DFT (r2SCAN) run on amorphous ternary oxide containing gallium and zinc in a mole ratio of 5 to 1, Ga atom (bonded to 5 O; to 4 O without the defect; 3.38 Å from the defect) at an O vacancy holding two H (charge 0; as two H on metals; the missing O was bonded to 3 Ga; nearest metals Ga at 1.7 Å, Ga at 1.9 Å, Ga at 2.1 Å, Zn at 2.9 Å and Ga at 3.0 Å) (remark: not checked against measurements; a learned potential made the glass; with the core hole its sign may differ) finished: initial-state Ga 1s core-level shift (CLS) from the mean Ga binding energy in the defect-free film = -0.02 eV, initial-state Ga 1s core-level binding energy shift relative to the same atom in the defect-free structure = 0.11 eV
DFT (r2SCAN) run on amorphous ternary oxide containing gallium and zinc in a mole ratio of 1 to 1, Ga atom (bonded to 4 O; 1.82 Å from the defect) at an O vacancy (charge +2; the missing O was bonded to 2 Ga and 2 Zn; nearest metals Ga at 1.8 Å, Ga at 2.0 Å, Zn at 2.1 Å, Zn at 2.6 Å and Zn at 3.4 Å) (remark: not checked against measurements; a learned potential made the glass; without the cell's charged background, about 0.2 eV higher per unit of positive charge; with the core hole its sign may differ) finished: initial-state Ga 1s core-level shift (CLS) from the mean Ga binding energy in the defect-free film = 0.15 eV, initial-state Ga 1s core-level binding energy shift relative to the same atom in the defect-free structure = 0.19 eV
DFT (r2SCAN) run on amorphous mixed oxide of indium, gallium and zinc in the atomic proportions 3:2:1, Ga atom (bonded to 6 O; 3.80 Å from the defect) at an O vacancy (charge 0; the missing O was bonded to 2 In, 1 Ga and 1 Zn; nearest metals In at 1.7 Å, Ga at 1.8 Å, Zn at 2.2 Å, In at 2.4 Å and In at 3.4 Å) (remark: not checked against measurements; a learned potential made the glass; with the core hole its sign may differ) finished: initial-state Ga 1s core-level shift (CLS) from the mean Ga binding energy in the defect-free film = -0.14 eV, initial-state Ga 1s core-level binding energy shift relative to the same atom in the defect-free structure = -0.02 eV
DFT (r2SCAN) run on amorphous In-Ga-Zn oxide (In:Ga:Zn = 1:4:1), Ga atom (with a share of the trapped electrons; neighbours O at 1.79, 1.99 and 2.15 Å; nearest metal In at 2.63 Å; 1.9 Å from the defect) at an O vacancy holding one H (charge -1; as H on metal; the missing O was bonded to 1 In and 2 Ga; nearest metals In at 1.7 Å, Ga at 1.9 Å, Ga at 1.9 Å, Ga at 3.2 Å and Ga at 3.6 Å) (remark: not checked against measurements; a learned potential made the glass; metals trap two of the electrons, and in HSE06 such forms are almost never as stable as charge +1; without the cell's charged background, about 0.2 eV higher per unit of positive charge; with the core hole its sign may differ) finished: initial-state Ga 1s core-level shift (CLS) from the mean Ga binding energy in the defect-free film = 0.07 eV, initial-state Ga 1s core-level binding energy shift relative to the same atom in the defect-free structure = 0.09 eV
DFT (r2SCAN) run on amorphous ternary oxide containing gallium and zinc in a mole ratio of 2 to 1, Ga atom (bonded to 4 O; 3.25 Å from the defect) at an O vacancy (charge +2; the missing O was bonded to 2 Ga and 1 Zn; nearest metals Zn at 2.2 Å, Ga at 2.7 Å, Ga at 3.3 Å, Ga at 3.5 Å and Zn at 3.5 Å) (remark: not checked against measurements; a learned potential made the glass; without the cell's charged background, about 0.2 eV higher per unit of positive charge; with the core hole its sign may differ) finished: initial-state Ga 1s core-level shift (CLS) from the mean Ga binding energy in the defect-free film = 0.44 eV, initial-state Ga 1s core-level binding energy shift relative to the same atom in the defect-free structure = 0.54 eV
DFT (r2SCAN) run on amorphous ternary oxide containing indium and gallium in a mole ratio of 1 to 5, Ga atom (bonded to 4 O; 3.67 Å from the defect) at an O vacancy with one H 3.0 Å away (charge -1; as H on metal; the missing O was bonded to 3 Ga; the metals nearest to the vacant site are Ga at 1.4 Å, Ga at 1.7 Å, Ga at 2.2 Å, Ga at 3.5 Å and Ga at 3.5 Å) (remark: not checked against measurements; a learned potential made the glass; metals trap two of the electrons, and in HSE06 such forms are almost never as stable as charge +1; includes a lasting rearrangement of the glass; without the cell's charged background, about 0.2 eV higher per unit of positive charge; with the core hole its sign may differ) finished: initial-state Ga 1s core-level shift (CLS) from the mean Ga binding energy in the defect-free film = 0.18 eV, initial-state Ga 1s core-level binding energy shift relative to the same atom in the defect-free structure = -0.12 eV
DFT (r2SCAN) run on amorphous ternary oxide containing gallium and zinc in a mole ratio of 1 to 2, Ga atom (bonded to 4 O; 3.78 Å from the defect) at an O vacancy holding one H (charge -1; as H on metal; the missing O was bonded to 3 Ga; nearest metals Ga at 1.5 Å, Ga at 1.9 Å, Ga at 2.0 Å, Zn at 2.5 Å and Zn at 3.4 Å) (remark: not checked against measurements; a learned potential made the glass; it may ionize in a larger cell; metals trap two of the electrons, and in HSE06 such forms are almost never as stable as charge +1; without the cell's charged background, about 0.2 eV higher per unit of positive charge; with the core hole its sign may differ) finished: initial-state Ga 1s core-level shift (CLS) from the mean Ga binding energy in the defect-free film = 0.13 eV, initial-state Ga 1s core-level binding energy shift relative to the same atom in the defect-free structure = 0.08 eV
DFT (r2SCAN) run on amorphous ternary oxide containing indium and gallium in a mole ratio of 1 to 2, Ga atom (bonded to 5 O and 1 H; to 5 O without the defect; 1.87 Å from the defect) at interstitial H (charge -1; as H on metal; nearest metals Ga at 1.7 Å, Ga at 1.9 Å, In at 3.3 Å, Ga at 3.4 Å and Ga at 3.4 Å) (remark: not checked against measurements; a learned potential made the glass; usually not the lowest form at this charge; without the cell's charged background, about 0.2 eV higher per unit of positive charge; with the core hole its sign may differ) finished: initial-state Ga 1s core-level shift (CLS) from the mean Ga binding energy in the defect-free film = -0.44 eV, initial-state Ga 1s core-level binding energy shift relative to the same atom in the defect-free structure = -0.18 eV
DFT (r2SCAN) run on amorphous ternary oxide containing indium and gallium in a mole ratio of 2 to 1, Ga atom (with a share of the trapped electrons; neighbours O at 1.85, 1.88 and 1.90 Å; nearest metal In at 2.62 Å; 2.1 Å from the defect) at an O vacancy holding one H (charge -1; as H on metal; the missing O was bonded to 1 In and 2 Ga; nearest metals In at 1.5 Å, Ga at 2.1 Å, Ga at 2.1 Å, In at 3.2 Å and Ga at 3.4 Å) (remark: not checked against measurements; a learned potential made the glass; the structure isn't a minimum in HSE06; it may ionize in a larger cell; metals trap two of the electrons, and in HSE06 such forms are almost never as stable as charge +1; without the cell's charged background, about 0.2 eV higher per unit of positive charge; with the core hole its sign may differ) finished: initial-state Ga 1s core-level shift (CLS) from the mean Ga binding energy in the defect-free film = -0.14 eV, initial-state Ga 1s core-level binding energy shift relative to the same atom in the defect-free structure = -0.03 eV
DFT (r2SCAN) run on glassy Ga2O3, Ga atom (bonded to 5 O; 3.39 Å from the defect) at interstitial H (charge -1; as H on metal; nearest metals Ga at 1.5 Å, Ga at 2.6 Å, Ga at 2.6 Å, Ga at 2.7 Å and Ga at 3.4 Å) (remark: not checked against measurements; a learned potential made the glass; usually not the lowest form at this charge; without the cell's charged background, about 0.2 eV higher per unit of positive charge; with the core hole its sign may differ) finished: initial-state Ga 1s core-level shift (CLS) from the mean Ga binding energy in the defect-free film = -0.34 eV, initial-state Ga 1s core-level binding energy shift relative to the same atom in the defect-free structure = -0.06 eV
DFT (r2SCAN) run on amorphous In-Ga-Zn oxide (In:Ga:Zn = 2:3:1), Ga atom (bonded to 5 O; 3.91 Å from the defect) at interstitial H (charge -1; as H on metal; nearest metals Zn at 1.6 Å, Ga at 1.7 Å, Ga at 3.2 Å, Ga at 3.5 Å and Zn at 3.6 Å) (remark: not checked against measurements; a learned potential made the glass; usually not the lowest form at this charge; without the cell's charged background, about 0.2 eV higher per unit of positive charge; with the core hole its sign may differ) finished: initial-state Ga 1s core-level shift (CLS) from the mean Ga binding energy in the defect-free film = -0.15 eV, initial-state Ga 1s core-level binding energy shift relative to the same atom in the defect-free structure = -0.33 eV
DFT (r2SCAN) run on amorphous mixed oxide of indium, gallium and zinc in the atomic proportions 1:1:2, Ga atom (bonded to 4 O; 3.82 Å from the defect) at an O vacancy holding one H (charge -1; as H on metal; the missing O was bonded to 2 In and 2 Zn; nearest metals Zn at 1.7 Å, Zn at 2.0 Å, In at 2.1 Å, In at 2.1 Å and In at 3.1 Å) (remark: not checked against measurements; a learned potential made the glass; it may ionize in a larger cell; metals trap two of the electrons, and in HSE06 such forms are almost never as stable as charge +1; without the cell's charged background, about 0.2 eV higher per unit of positive charge; with the core hole its sign may differ) finished: initial-state Ga 1s core-level shift (CLS) from the mean Ga binding energy in the defect-free film = -0.31 eV, initial-state Ga 1s core-level binding energy shift relative to the same atom in the defect-free structure = -0.03 eV